First-principles data

With r2SCAN, we obtain for H₆InGaN₂F₆ [Cm, #8] (-2% (001) biaxial strain) a maximum distance from H to its first-shell neighbors of 1.026 angstrom and an εzz (z normal to the (001) plane) of 1.700 %.
With r2SCAN+D3(BJ), we obtain for C₅H₅BrClN [Pca2₁, #29] (at 1.5 GPa) a maximum distance from H to its first-shell neighbors of 1.081 angstrom and a relative volume change of -8.061 %.
Calculations on C₆H₃F₃ [C2/c, #15] (at 2 GPa) with HSE06+D3 yield a maximum distance from H to its first-shell neighbors of 1.078 angstrom and a relative volume change of -12.27 %.
With r2SCAN+D3(BJ), we obtain for C₇H₄NiO₂S₇ [C2/c, #15] (at 1 GPa) a maximum distance from H to its first-shell neighbors of 1.091 angstrom and a relative volume change of -6.063 %.
Calculations on CoLaH₅ [Immm, #71] (at 6 GPa) with r2SCAN yield a maximum distance from H to its first-shell neighbors of 1.868 angstrom and a relative volume change of -6.097 %.
Calculations on C₄H₆O₂ [Fdd2, #43] (at 4 GPa) with HSE06+D3 yield a maximum distance from H to its first-shell neighbors of 1.090 angstrom and a relative volume change of -15.26 %.
Calculations on C₁₀H₁₂N₂ [Cc, #9] (at 0.5 GPa) with r2SCAN+D3(BJ) yield a maximum distance from H to its first-shell neighbors of 1.096 angstrom and a relative volume change of -2.741 %.
Calculations on C₁₈H₁₆N₂O₄ [P1̄, #2] with r2SCAN+D3(BJ) yield a maximum distance from H to its first-shell neighbors of 1.088 angstrom.